Computed values

compound; symmetry; system; functional; calculated energy band gap [eV]
Ca₂GeP₂; Cmc2₁, no. 36; -; HSE06; 0.70
PbAg2GeO4; I222; -; LDA; 0.61
ScTi5N6; C2/m; at 4 GPa; HSE06; 0.00
Zn2InSb2; I4/mmm; +1.2% biaxial strain in the (110) plane; HSE12s; 0.00